{"compound": "In3AlAs2Sb2", "space_group": "Fmm2", "system": "neutral In vacancy (site 2 of 2), 32-atom cell", "method": "GGA-PBEsol", "calculated energy gap between occupied and unoccupied states [eV]": 0.000}
{"compound": "Pb5S3SeTe", "space_group": "Imm2", "method": "DD-r2SCANH+SOC", "calculated energy gap between occupied and unoccupied states [eV]": 0.123}
{"compound": "ordered Si0.5Ge0.1875Sn0.3125", "space_group": "P1", "system": "neutral germanium vacancy (V_Ge) (next to 1 Si and 3 Sn), cell size N_atoms = 32", "method": "GGA-PBEsol", "calculated energy gap between occupied and unoccupied states [eV]": 0.000}
{"compound": "ordered Sn0.0625Ge0.125Si0.8125", "space_group": "Cm", "system": "neutral germanium vacancy (V_Ge) (next to 1 Ge, 2 Si and 1 Sn), cell size N_atoms = 32", "method": "HSE06 hybrid DFT", "calculated energy gap between occupied and unoccupied states [eV]": 0.000}
{"compound": "Mg2Pb3S5", "space_group": "C2/m", "system": "bismuth-on-magnesium substitution (Bi_Mg), 1 out of 6", "method": "r2SCAN+rVV10", "calculated energy gap between occupied and unoccupied states [eV]": 0.000}
{"compound": "InAl4P4Sb", "space_group": "R3m", "system": "neutral antimony vacancy (V_Sb), cell size N_atoms = 40", "method": "PBEsol+D3(BJ)", "calculated energy gap between occupied and unoccupied states [eV]": 0.000}
{"compound": "Sr2H3B5O11", "space_group": "C2", "system": "neutral boron vacancy (V_B) (site 1 of 3), cell size N_atoms = 42", "method": "DSH", "calculated energy gap between occupied and unoccupied states [eV]": 3.257, "net spin magnetisation per cell [μB]": 3, "largest single-site spin moment (m_max) [μB]": 0.722}
{"compound": "InAl2BAs4", "space_group": "R3m", "system": "neutral B-on-As antisite (next to 3 Al and 1 In), 32-atom cell", "method": "MS-B86bl", "calculated energy gap between occupied and unoccupied states [eV]": 0.000}
{"compound": "InAlGa6Sb8", "space_group": "Pm", "system": "pair in the close arrangement", "method": "GGA-PBEsol", "calculated energy gap between occupied and unoccupied states [eV]": 0.068}
{"compound": "cinnabar (HgS)", "system": "carbon-on-sulfur substitution (C_S), 1 out of 12", "method": "HSE06+D3(BJ)", "calculated energy gap between occupied and unoccupied states [eV]": 0.925}
{"compound": "RbHgSbSe3", "space_group": "P21/c", "system": "indium-on-mercury substitution (In_Hg), 1 out of 4", "method": "BLYP", "calculated energy gap between occupied and unoccupied states [eV]": 0.000}
{"compound": "RbKTeF6", "space_group": "P3", "system": "neutral copper interstitial (Cu_i), cell size N_atoms = 27", "method": "HSE06 hybrid DFT", "calculated energy gap between occupied and unoccupied states [eV]": 2.776, "net spin magnetisation per cell [μB]": 1, "largest single-site spin moment (m_max) [μB]": 0.598}
{"compound": "tausonite (SrTiO3)", "system": "tellurium-on-titanium substitution (Te_Ti), 1 out of 7", "method": "HSE06 hybrid DFT", "calculated energy gap between occupied and unoccupied states [eV]": 1.867}
{"compound": "Cs2Pt3Se4", "space_group": "Fmmm", "system": "phosphorus-on-selenium substitution (P_Se), 1 out of 16", "method": "DD-RSH-CAM", "calculated energy gap between occupied and unoccupied states [eV]": 1.395, "net spin magnetisation per cell [μB]": 1, "largest single-site spin moment (m_max) [μB]": 0.210}
{"compound": "ε-FeSi", "method": "WC", "calculated energy gap between occupied and unoccupied states [eV]": 0.161}
{"compound": "half-Heusler TiPtGe", "space_group": "F-43m", "system": "Y substituting for Pt, 1 in 8", "method": "GGA-PBEsol", "calculated energy gap between occupied and unoccupied states [eV]": 0.000}
{"compound": "ordered GaAs0.5Sb0.5", "space_group": "Pmn21", "method": "DFT-LDA", "calculated energy gap between occupied and unoccupied states [eV]": 0.000}
{"compound": "24R-SiC", "space_group": "R3m", "system": "tungsten-on-silicon substitution (W_Si) (site 4 of 8), 12.5% W substitution", "method": "TASK", "remark": "doubtful: the moment doesn't fit the electron count, so bands are partly filled on this k-mesh", "calculated energy gap between occupied and unoccupied states [eV]": 0.000}
{"compound": "CrPO4F", "space_group": "C2/c", "system": "nitrogen-on-oxygen substitution (N_O) (site 1 of 2), 1 out of 16", "method": "HSE06 hybrid DFT", "calculated energy gap between occupied and unoccupied states [eV]": 1.524, "net spin magnetisation per cell [μB]": 7, "largest single-site spin moment (m_max) [μB]": 2.154}
{"compound": "K2TiAs2", "space_group": "Ibam", "system": "niobium-on-titanium substitution (Nb_Ti), 1 out of 6", "method": "TASK", "calculated energy gap between occupied and unoccupied states [eV]": 0.170}
{"compound": "Ta2Nb6AsP7", "space_group": "Pm", "system": "neutral Ta-on-Nb antisite (site 2 of 6), 32-atom cell", "method": "LAK", "calculated energy gap between occupied and unoccupied states [eV]": 0.000}
{"compound": "trirutile MgBi2O6", "method": "r2SCAN+D3(BJ)", "calculated energy gap between occupied and unoccupied states [eV]": 0.157}
{"compound": "ε-InSe", "system": "chromium-on-indium substitution (Cr_In) (site 1 of 2), 6.25% Cr substitution", "method": "HSEsol", "calculated energy gap between occupied and unoccupied states [eV]": 0.000, "net spin magnetisation per cell [μB]": 3, "largest single-site spin moment (m_max) [μB]": 3.532}
{"compound": "TiPt3S3Se5", "space_group": "Cm", "system": "Te substituting for Se (site 5 of 5), 1 in 10", "method": "HSE06+D3(BJ)", "calculated energy gap between occupied and unoccupied states [eV]": 0.101}